First-principles data

With r2SCAN+rVV10, we obtain for a surface Al atom (bonded to 6 Ni and 3 Al, and to N of the adsorbate; 0.2 Å above the adsorbate-free surface's top heavy atom) beside intact adsorbed SiH3(NMe2) on clean (110) surface of NiAl (coverage 1.08 per nm²) a shortest Al–Ni bond length of 2.41 Å, a longest Al–Ni bond of 2.64 Å, a d_min(Al–Al) of 2.90 Å, a maximum bond distance r_max(Al–Al) of 2.93 Å and a d(Al–N_ads) of 2.13 Å.
Calculations on an isolated slab with 6 metal-atom layers built from bulk P21/c Hf0.5Zr0.5O2 in the (001) orientation (Hf and Zr in alternate planes, with 2 NH3 taken up on each face per 27 Å² cell) with one-shot HSE06 on r2SCAN+rVV10 orbitals and geometries (remark: not checked against measurements; sensitive to the arrangement of H; the k-mesh can miss a band edge) yield a χ (from bulk CBM, face with higher E_vac) of -0.08 eV and an electron affinity measured from the bulk E_C to the lower of the two surface vacuum levels of -0.26 eV.
With transition-state theory on ωB97M-V//PBE0-D3(BJ), we obtain for the gas-phase reaction ZnBr2 + H2S → ZnBr(SH) + HBr (remark: not checked against measurements; the saddle lies below the separated products; the barrier from the reactants' complex may be much higher) a log10(k′/s⁻¹), with k′ the pseudo-first-order rate constant at 100 Pa co-reactant and 200 °C of -1.5, a log10(k′/s⁻¹), with k′ the pseudo-first-order rate constant at 100 Pa co-reactant and 300 °C of -0.6 and a log10(k′/s⁻¹), with k′ the pseudo-first-order rate constant at 100 Pa co-reactant and 400 °C of 0.1.
Calculations on Er-substituted GaN in the rocksalt structure (Er cation-site fraction 4.17%) (stress-free, one quasi-random Ga46Er2N48 cell) with r2SCAN+rVV10 (remark: this method missed its lab check) yield a relative energy with respect to the wurtzite phase of 820.9 meV per formula unit.
With HSE06-D3(BJ)//r2SCAN+rVV10, we obtain for the reaction C4H9S* + H2O → BuSH + OH* at a full inhibitor layer of butanethiol (bound by BuSH + OH* → C4H9S* + H2O; 4.1 per nm²) on amorphous WO3 with an OH density of 4.1 nm⁻², as a model of native W oxide (1.46 nm² cell) (remark: r2SCAN+rVV10 missed its lab check on layers' densities and losses; an approximate top, which may be no true saddle; one patch of a glass that a learned potential made) an activation barrier from the adsorbed state of 1.38 eV and an E_TS relative to the separated reactants of 0.98 eV.
With r2SCAN+rVV10, we obtain for SiMe3F adsorbed on bare CoSi2(111), ending in a Si-Co-Si trilayer (coverage 0.91 per nm², intact) a net QTAIM charge of the adsorbate of -0.05 e and a ΔWF on adsorption of -0.47 eV.
Calculations on the (Li_Ga–Va_O) defect complex in beta-Ga2O3 (C2/m) (in its lowest form at each charge) with HSE06 (remark: not checked against measurements) yield an Ω_rel at q = 0 of 1.5 Å³, a slope of the defect formation energy versus biaxial strain in the (001) plane (tensile positive) for charge state 0 of -14 meV/% and a dE_f/dε (uniaxial stress ∥ [100], tensile ε > 0, q = 0) of 36 meV/%.
Calculations on the reaction W((CH3)3CN)(N(CH3)2)2* → W(N(CH3)2)2* + (CH3)3CN* on Si-terminated tetragonal WSi2(112) with rev-vdW-DF2 (remark: this method missed its lab check) yield an intrinsic activation energy of the surface step, from the adsorbed reactant of 1.17 eV.
Calculations on a free-standing rock-salt (Fm-3m) MgO(110) slab with 7 cation layers (bare) with r2SCAN+rVV10 (remark: not checked against measurements) yield a separation of cation layers 1 and 2 (layer 1 outermost, mean of the two faces) of 1.285 Å, a separation of cation layers 2 and 3 (layer 1 outermost, mean of the two faces) of 1.569 Å and a separation of cation layers 3 and 4 (layer 1 outermost, mean of the two faces) of 1.458 Å.
Calculations on Zr(OiPr)4 adsorbed on α-cristobalite SiO2(101) with 4.9 single silanols per nm² (coverage 0.61 per nm², reacted: ZrC12H29O4 (with H from the surface, on O)) with r2SCAN+rVV10 (remark: this method missed its lab check; counts from the monomer, though the vapour can be largely dimers; other products may be lower) yield a reactive chemisorption energy, gas-phase reference (negative = exothermic) of -2.12 eV.
Calculations on an ordered monolayer of the phosphonic acid C18H39O3P (R-PO(OH)2 → RPO3* + H2, R = octadecyl) on bare Cu(111) surface with r2SCAN+rVV10 on rev-vdW-DF2 geometries (remark: not checked against measurements; a small difference, which magnifies errors; at one density or more, includes a rearrangement of the surface) yield a ΔE_rxn per additional molecule for a coverage change from 4.55 to 5.21 nm⁻² (exothermic if negative) of -0.5 eV.
Calculations on cyclo[CH2CH2CH2CH2CH2] adsorbed on Mo/N-terminated β-Mo2N(001) with r2SCAN+rVV10//rev-vdW-DF2 (remark: the same calculation in rev-vdW-DF2 missed its lab check) yield an adsorption energy E_ads (negative = bound) of -0.76 eV and a formation energy referenced to gas-phase CH4 and H2 of 3.17 eV.
Calculations on SiH2N(C(CH3)(NCH3))(CH3)* → Me-amd* + SiH2* on the Ru(10-15) surface (Me-amd: N,N'-dimethylacetamidinate) with optB88-vdW//rev-vdW-DF2 (remark: not checked against measurements) yield a reaction energy with each species adsorbed separately of -0.30 eV.
Calculations on the Cl–Xe pair (neutral atoms, isolated) (lowest electronic state found, relative to the separate atoms) with scalar-relativistic LDA (remark: not checked against measurements) yield an interatomic potential at 0.6 Å of 959.3 eV, an interatomic potential at 0.7 Å of 579.2 eV, an interatomic potential at 0.8 Å of 371.8 eV, an interatomic potential at 0.9 Å of 250.6 eV, an interatomic potential at 1 Å of 172.0 eV and an interatomic potential at 1.1 Å of 118.9 eV.
With scalar-relativistic ωB97M-V, we obtain for an isolated pair of neutral Mo and Cs atoms (lowest electronic state found, head-on collision, by centre-of-mass energy) (remark: not checked against measurements) a distance of closest approach at 1 eV of 2.387 Å, a distance of closest approach at 3 eV of 2.136 Å, a distance of closest approach at 10 eV of 1.830 Å, a distance of closest approach at 30 eV of 1.560 Å, a distance of closest approach at 100 eV of 1.257 Å and a distance of closest approach at 300 eV of 0.980 Å.
With r2SCAN+rVV10//rev-vdW-DF2, we obtain for the reaction SiH2I* → SiHI* + H* on Si-terminated ZrSi2(021) (axes c < a < b) (remark: the same calculation in rev-vdW-DF2 missed its lab check) an intrinsic activation energy of the surface step, from the adsorbed reactant of 0.57 eV.
With CCSD(T)//ωB97X-D3(BJ), we obtain for the reaction GeFBr2(g) + e⁻ → GeBr2⁺(g) + F(g) + 2e⁻ (remark: not checked against measurements) a minimum energy thermochemically required for the reaction at 0 K of 12.93 eV.
With LAK, we obtain for NiLaPO (P4/nmm) (r2SCAN structure) an average carrier speed at the Fermi level of 5.60 ×10⁵ m/s.
Calculations on the reaction Si(SiH3)F3(g) + e⁻ → Si(SiH3)F2⁺(g) + F⁻(g) + e⁻ with r2SCAN-D4//ωB97X-D3(BJ) (remark: not checked against measurements) yield a minimum energy thermochemically required for the reaction at 0 K of 11.02 eV.
With rev-vdW-DF2, we obtain for the reaction cyclo[C(CCH)CCHCHCH]* → cyclo[C(CCH)CCCHCH]* + H* on Ir(211) (remark: not checked against measurements) a reaction energy with each species adsorbed separately of 0.48 eV.
Calculations on the reaction SiH2(g) + H* → SiH3* (insertion in a surface bond) at a surface Si atom on Si(001) surface with a 2×1 surface unit cell and H termination (2.36 nm² cell) with r2SCAN+rVV10 (remark: a structure isn't fully relaxed) yield a zero-point vibrational contribution to the energy of reaction, with the separated reactants as the zero of energy and the product as the final state of 0.15 eV.
With B2GP-PLYP-D3(BJ)//ωB97X-D3(BJ), we obtain for the gas-phase dissociation Si(vinyl)Cl → SiCl + C2H3 (remark: not checked against measurements) a bond dissociation energy at 0 K of 3.59 eV.
With LDA, we obtain for layered hexagonal AlN doped with 16.7 cat% La, held flat (clamped to the wurtzite phase's (0001) plane at +1% biaxial strain, one quasi-random Al40La8N48 cell) (remark: the same calculation in HSE06 missed its lab check) a calculated bandgap (counting any defect levels) of 2.07 eV.
Calculations on wurtzite GaN co-doped with Mg (4.17% of cation sites) and Zr (4.17% of cation sites) (stress-free, one quasi-random Ga44Mg2Zr2N48 cell) with r2SCAN+rVV10 yield a mean Z*_⊥(N), perpendicular to c of -2.66 e and a mean Born dynamical charge of N along [0001] or [001] (c axis) of -2.81 e.